1. NbN (P6̄m2), Mn impurity, element-rich limits at μi = μi(pure element) or where a vacancy formation energy reaches zero, other compounds neglected: PBEsol on r2SCAN geometries (remark: the same calculation in r2SCAN missed its lab check) equilibrium activation energy for diffusion by the Nb vacancy mechanism, relative to its most stable site (Nb-rich limit) 6.29 eV, N-rich equilibrium activation enthalpy of diffusion via V_Nb, with its most stable site as the zero of energy 3.63 eV
2. 4H-SiC, O–Mg defect pair (OC–MgSi), 4H polytype, charge -1, spin 1/2, on the hexagonal site of C and the quasi-cubic site of Si, about Cs symmetry, nucleus: C with 4 Si at 1.88 to 1.90 Å, 3.57 Å from the atom with the most spin: r2SCAN on HSE06 geometries (remark: in a test radical the isotropic part was over 25% off the all-electron value) isotropic HFCC for ¹³C 14.8 MHz, dipolar ¹³C hyperfine coupling constant T (A∥ = a_iso + 2T) 0.24 MHz
3. O-site vacancy in amorphous quaternary In–Ga–Zn–O, In:Ga:Zn = 2:1:2, electron chemical potential at the CBM, ½O₂ as the reservoir: DD-PBE0 (remark: a learned potential made the glass; not checked against measurements) inter-sample standard deviation of the defect formation energy at its most stable site, charge +2 0.20 eV
4. the gas-phase abstraction Sb(N(CH3)2)3 + O → Sb(CH3NCH2)(N(CH3)2)2 + OH: transition-state theory with Eckart tunneling on ωB97M-V//ωB97X-D3(BJ) (remark: in ωB97M-V at 300 °C it's limited by collisions, so only an upper bound; overstated, as the saddle lies below the reactants; the pair may be trapped as a complex) log₁₀ of the second-order rate constant (cm³ molecule⁻¹ s⁻¹) in the infinite-pressure limit at 100 °C -9.2, log₁₀ of the second-order rate constant (cm³ molecule⁻¹ s⁻¹) in the infinite-pressure limit at 200 °C -9.2, log₁₀ of the second-order rate constant (cm³ molecule⁻¹ s⁻¹) in the infinite-pressure limit at 300 °C -9.2, log₁₀ of the second-order rate constant (cm³ molecule⁻¹ s⁻¹) in the infinite-pressure limit at 400 °C -9.1
5. amorphous Si₂N₂O with NH₂ (1.7 nm⁻²), OH (3.4 nm⁻²) and NH (3.4 nm⁻²), after adsorption of HF at 6.8 nm⁻², reaction HF(g) → HF(surface, split or whole), simulation cell with a 1.18 nm² cross-section parallel to the surface: RPBE//r2SCAN+rVV10 (remark: not checked against measurements; a rebuilt layer, which a real surface needn't reach; its edge-sharing tetrahedra may be unusually reactive; one patch of a glass that a learned potential made; the starting surface has a lower form) mean ΔE_rxn from zero up to this coverage -1.32 eV, mean ΔE_rxn from 5.1 nm⁻² up to this coverage -1.26 eV
6. hydroxylated monoclinic HfO₂(001) with 7.6 bridging OH/nm², reaction O-H* + AlCl3 → O-AlCl2* + HCl (first ligand exchange), cell cross-section 1.06 nm² parallel to the surface: RPBE//r2SCAN+rVV10 (remark: r2SCAN+rVV10 missed its lab check on barriers) Ea from the adsorbed state 0.89 eV, transition state energy with respect to the isolated reactants -0.27 eV, ΔE‡_rev, largest rise from a minimum to a saddle 0.63 eV
7. near-interfacial V_O in Si₀.₇₅Ge₀.₂₅(001)/SiO₂/HfO₂ (Si₀.₇₅Ge₀.₂₅ pseudomorphic to Si), 2.6 Å into the amorphous SiO2 from interface 1, the upper (001) face of Si0.75Ge0.25 against SiO2, total charge 0, reaction: among the atoms of Si-Si + HF, a step that breaks F-H and forms Hf-O, O-Hf, Si-H and Si-F: r2SCAN meta-GGA (remark: one path at one site in one model; the reactants have a lower arrangement; not checked against measurements) EIS relative to neutral site + HF(g) 0.22 eV
8. MgO (Fm-3m), B on Mg's site next to F on O's site, charge +1, spin 1/2, about Cs symmetry, nucleus: O with 6 Mg at 2.04 to 2.13 Å, 4.19 Å from the atom with the most spin, mean of 2 alike: HSE06 hybrid DFT ¹⁷O A_iso -4.90 MHz, anisotropic part b of the ¹⁷O hyperfine interaction (A∥ = a_iso + 2b) -0.37 MHz, ¹⁷O quadrupole coupling constant -0.22 MHz, EFG asymmetry (Vxx − Vyy)/Vzz 0.34, integrated spin magnetization in the atom's Voronoi volume 0.003 electrons, site-projected net spin of s character (PAW sphere) 0.001 electrons
9. monoclinic ZrO₂ (P2₁/c), H–Sc defect pair (Hᵢ–Sc_Zr), charge -1, spin 1/2, about C1 symmetry, nucleus: Zr with 7 O at 2.09 to 2.26 Å, 3.35 Å from the atom with the most spin: DD-PBE0 on HSE06 geometries (remark: hardly checked against measurements for such a metal; this charge is never the stable one; much of the isotropic part may be the PAW potential's error; the isotropic part is numerically unsure by about 3 MHz; the orbital term is left out, and may be large; the isotropic part lacks core polarization) ⁹¹Zr isotropic hyperfine coupling constant 27.5 MHz
10. reconstructed F-terminated a-SiO₂ surface, one impact of a neutral 15 eV Ar atom, incident along the normal, aimed at a point 0.1 Å from the highest atom, which is F, on a line that passes 0.10 Å from F 0.8 Å above the top and 1.02 Å from Si 0.4 Å below the top, slab at 0 K: r2SCAN meta-GGA (remark: not checked against measurements; a longer run might end differently; one trajectory, not a mean; a learned potential made the glass) permanent energy change from the Ar impact (relaxed slab with the Ar and any ejected species at rest, vs. untouched slab and free projectile) 3.82 eV
11. interstitial diffusion of F along the (110) twin boundary of MnP-type NiSi: r2SCAN meta-GGA (remark: not checked against measurements; a path might leave an antisite behind; some host atoms leave their sites in the lowest form) activation energy for migration along [001] 1.16 eV, activation energy for migration along [11̄0] 1.16 eV, lowest-direction migration energy relative to bulk 0.48 eV, migration barrier in the easiest direction minus the bulk's, plus the segregation energy -0.38 eV
12. β-Si3N4(0001) with 6.0 NH2 and 6.0 NH per nm², reaction N-H* + TiCp(NMe2)3 → N-Ti(C5H5)(NMe2)2* + HNMe2 (first ligand exchange), 1.50 nm² cell: r2SCAN+rVV10 Hirshfeld charge on the reacting Ti atom in the transition state 0.84 e, top of the slab's occupied states referenced to vacuum after the step once any gaseous product has left -4.36 eV, post-reaction slab LUMO (vs. vacuum, any volatile product removed) -1.79 eV, change in outward dipole moment per cell from the pre-reaction to the post-reaction surface (any gaseous product removed) -0.11 e Å
13. InGaZnO₄ (P2/m), vacancy–Zn defect pair (VGa–ZnGa), cation-ordered structure, total magnetic moment 0 μB for q = -2 and 1 μB for q = -3, metastable configuration at q = -2: r2SCAN meta-GGA (remark: one charge is never the lowest (negative U); may be a broken-symmetry spin state; the pair isn't bound at some charges; such barriers missed their lab check, and real ones can be far lower) classical e⁻ capture barrier (CCD curve crossing, q_initial = -2) 0.12 eV, Marcus barrier for electron capture in charge state -2 0.13 eV, Marcus barrier for valence-band hole capture by the -3 charge state 0.14 eV
14. wurtzite AlN with Zn on 16.7% of the cation sites and Ti on 16.7% of the cation sites, (0001) film at -2% biaxial strain, one quasi-random Al32Zn8Ti8N48 cell, lowest unconstrained path found for polarization reversal in 48 formula units: HSE06 on r2SCAN+rVV10 geometries (remark: not checked against measurements) polarization reversal barrier 87.3 meV per formula unit
15. sublimation Ga2(C3H7S)6(s) → Ga2(C3H7S)6(g) (C3H7S has SMILES CC(C)[S-]), molecular crystal, space group P1̄, Z = 1 per primitive cell, hypothetical packing taken from the Al analogue, ordered model of a disordered crystal: rev-vdW-DF2 (remark: this method missed its lab check on differences between like compounds; probably too high, as the crystal has no thermal expansion or disorder) entropy change from crystal to vapour at 298 K and a pressure of 1 bar 287 J/(mol K)
16. H-covered AlN(000-1), reaction Zn(C2H5)2(g) + H* → ZnC2H5* + C2H6(g) (exchange with a surface group; the molecule's C atom bonds to the surface group's H atom, and the rest of the molecule stays on the surface) at a surface N atom, H on three top atoms in four, 1.00 nm² cell: r2SCAN+rVV10 (remark: charges from the smooth valence density) q_Bader(reacting N) at the TS -2.21 e, q_Bader(reacting H) at the TS 0.33 e, q_Bader(reacting Zn) at the TS 0.90 e, q_Bader(reacting C) at the TS -0.29 e
17. beta-Ga₂O₃ (C2/m) containing 3.2×10²¹ manganese atoms per cubic centimeter in place of 8.33% of its gallium atoms, neutral dopant in a periodic supercell, site coordinated by 6 O, undoped r2SCAN lattice parameters, Cs site symmetry, without SOC: TASK on r2SCAN geometries (remark: not checked against measurements; another form is close in energy, and other methods may prefer it) doping-induced shift of the lowest level of the split valence band edge (majority spin) -0.125 eV, spectral weight carried by the lowest level split from the top of the valence band, for majority spin 11 %, shift of the second-lowest majority-spin VBM-derived level upon doping 0.012 eV, spectral weight of the second-lowest-energy component of the split valence band maximum in the majority-spin channel 81 %
18. HF attack on a SiF₃-OSiH₃ cluster representing SiO₂ with Si–O bond rupture in aqueous medium, 2 added explicit waters, c(etchant) = 1 mol/L, along the associative path: ωB97M-V/SMD//B3LYP-D4 (remark: this method missed its lab check) relative electronic energy of the pre-reactive complex (separated reactants set to zero) -26.8 kJ mol⁻¹, ΔE_elec of TS1 (Si–F formation, H transfer) vs. separated reactants -22.1 kJ mol⁻¹, ΔEel (separated reactants → INT1 adduct) -52.8 kJ mol⁻¹, TS2 electronic energy relative to separated reactants (Si-O bond forming, H transfer) -27.3 kJ mol⁻¹, electronic energy change on forming the second intermediate (an adduct) from the isolated reactants -60.9 kJ mol⁻¹, electronic energy of TS3 (Si-O bond cleavage) relative to the separated reactants -32.9 kJ mol⁻¹
19. H_i near the a-HfO₂/a-In₂O₃ interface, z = 2.3 Å into a-In₂O₃ (z = 0 at interface 1), nearest bonded atoms 1 O at q = +1 and 2 In at q = -1: TASK (remark: one site in one model; one charge is only metastable; includes a wider rearrangement of the stack; its depth differs with its charge; the same calculation in HSE06 missed its lab check) (+1/-1) charge transition level above the VBM of amorphous In₂O₃ 2.71 eV
20. HfZrO₄ (Pc), La–F defect pair (LaZr–FO), polar orthorhombic phase, Hf and Zr in alternate (001) planes, charge +1, spin 1/2, on the O site with 2 Hf and 1 Zr at a mean 2.11 Å, about C1 symmetry, nucleus: La with 7 O at 2.29 to 2.94 Å and 1 F at 2.47 Å, part of the defect, 2.32 Å from the atom with the most spin: r2SCAN on HSE06 geometries (remark: a lower, rearranged state exists) integrated spin magnetization in the atom's Voronoi volume 0.034 electrons
21. TaSi₂ (P6₂22), free-standing (0001) nanofilm (thickness 1.31 nm), thickness of 6 atomic planes: PBEsol on rescaled r2SCAN geometries (remark: not checked against measurements) excess energy with respect to bulk at 0 K 0.356 eV/atom, excess energy per unit nominal surface area at 0 K 2.61 J/m2
22. V_O near the interfaces of SiO₂ on polar-terminated GaN, 3.0 Å into the amorphous SiO2 from interface 1, the Ga face, (0001), of GaN against SiO2, total charge 0, reaction: among the atoms of Si-Si + a free H atom, a step that breaks Ga-O and forms Si-H: r2SCAN+rVV10 (remark: one path at one site in one model; a more direct path may be much lower; a doubtful saddle; no saddle lies above both ends; not checked against measurements) activation energy for the reverse reaction, Ea,r 0.61 eV
23. acetylacetone (enol) adsorbed on bare Nb(110), coverage 0.81 per nm², reacted: split into C5H7O2 (on Nb) and H (on Nb), 1 O-H bond opened: r2SCAN+rVV10 (remark: this method missed its lab check; other products may be lower) reactive adsorption energy relative to the gas-phase molecule (negative = exothermic) -5.25 eV
24. galena (PbS) (Fm-3m), Ru on Pb's site: DD-RSH-CAM (remark: this method missed its lab check) highest stable defect charge state 1 e, lowest stable charge state 0.00 e
25. Ni (Fm3̄m), free-standing (111) nanofilm (thickness 0.4 nm), 2 atomic layers thick, [101̄] transport direction, T = 300 K: r2SCAN on rescaled PBEsol geometries (remark: not checked against measurements) ballistic conductance per unit width at E − EF = -0.2 eV 7.19 G₀/nm, ballistic conductance per unit width at E − EF = -0.1 eV 7.63 G₀/nm, ballistic conductance per unit width at E − EF = +0.1 eV 8.93 G₀/nm, ballistic conductance per unit width at E − EF = +0.2 eV 9.58 G₀/nm
26. amorphous Ga-Zn mixed oxide with a molar Ga-to-Zn ratio of 1:2, O atom (bonded to 1 Ga and 2 Zn; 3.46 Å from the defect) at interstitial H (charge +1; as a hydroxyl; nearest metals Ga at 2.5 Å, Zn at 2.6 Å, Zn at 2.7 Å, Ga at 2.8 Å and Zn at 3.0 Å): r2SCAN meta-GGA (remark: not checked against measurements; a learned potential made the glass; includes a lasting rearrangement of the glass; without the cell's charged background, about 0.2 eV higher per unit of positive charge; with the core hole its sign may differ) initial-state oxygen 1s core-electron binding energy minus its mean value in the film without defects -0.22 eV, initial-state chemical shift of the O 1s XPS binding energy from the same atom's defect-free value 0.00 eV
27. perovskite SrTiO₃ supercell of 8 formula units with 1 Sr replaced by Bi and another 1 by Na, most stable configuration found, fully relaxed cell, orthorhombic Pmm2: DFT-LDA (remark: not checked against measurements; functionals give different space groups) calculated energy gap 2.00 eV
28. product complex of the gas-phase protolysis Mo((CH3)3CN)2(N(CH3)2)2 + H2O2 → Mo((CH3)3CN)2(N(CH3)2)(OOH) + HN(CH3)2, singlet state: ωB97M-V//ωB97X-D3(BJ) (remark: not checked against measurements) enthalpy relative to the separated reactants at 298 K -89.9 kJ mol⁻¹
29. a 4-atom Zn cluster on bare RuO2(110), unreacted with the surface: DFT (PBEsol) (remark: the same calculation in r2SCAN+rVV10 missed its lab check; the slab's magnetism may be an artefact) energy of the heaped or upright form relative to the flat-lying form 1.20 eV
30. V_O + N near the interface of m-HfO₂(001) on amorphous SiO₂, 0.8 Å inside the m-HfO₂ layer, measured from interface 2: HSE06 hybrid DFT (remark: one site in one model; this method missed its lab check) thermodynamic transition level ε(+1/-1) referenced to the valence band maximum of monoclinic HfO₂ 2.57 eV
31. formation of AlBrCl₂(H₂O) and SbH₃ from HBr and AlCl₂(SbH₂)(H₂O) in aqueous solution, pure water as a continuum only, non-dissociated solutes at 1 mol/L: ωB97M-V/SMD//B3LYP-D4 (remark: checked against only a few measurements) free-energy change ΔG from reactants to products at 25 °C -109.4 kJ mol⁻¹, electronic energy change of the reaction -105.6 kJ mol⁻¹
32. amorphous multicomponent oxide with In, Ga and Zn cations in a mole ratio of 3:1:1, O atom (bonded to 1 In, 1 Ga and 1 Zn; to 2 In, 1 Ga and 1 Zn without the defect; 2.61 Å from the defect) at an O vacancy holding one H (charge -1; as H on metal; the missing O was bonded to 2 In and 2 Zn; nearest metals Zn at 1.7 Å, Zn at 1.9 Å, In at 2.4 Å, Zn at 2.5 Å and Ga at 3.2 Å): r2SCAN meta-GGA (remark: not checked against measurements; a learned potential made the glass; it may ionize in a larger cell; metals trap two of the electrons, and in HSE06 such forms are almost never as stable as charge +1; includes a lasting rearrangement of the glass; without the cell's charged background, about 0.2 eV higher per unit of positive charge; with the core hole its sign may differ) initial-state oxygen 1s core-electron binding energy minus its mean value in the film without defects 0.17 eV, initial-state chemical shift of the O 1s XPS binding energy from the same atom's defect-free value 0.04 eV